Simulation summary

r2SCAN run on CePaCo2P2 (P-3m1, No. 164) finished: Ce 5d orbital occupancy per atom = 2.4, Ce 5d-band center vs. E_F (occupied states) = -2.74 eV, Ce 4f orbital occupancy per atom = 1.1, Ce 4f-band center vs. E_F (occupied states) = -0.66 eV, Pa 6d orbital occupancy per atom = 3.3, Pa 5f orbital occupancy per atom = 1.7
r²SCAN+rVV10 shifted to the HSE06 gap run on KCeZnSe3 (Cmcm) finished: direct absorption onset at α = 1 μm⁻¹ = 3.11 eV, calculated energy difference ΔE (absorption onset minus band gap) = 0.05 eV, direct absorption onset at α = 10 μm⁻¹ = 4.80 eV, absorption coefficient at 589 nm from direct transitions = 0.00 per μm, theoretical maximum power conversion efficiency of a 0.5 μm thick solar cell from direct absorption = 1.7 %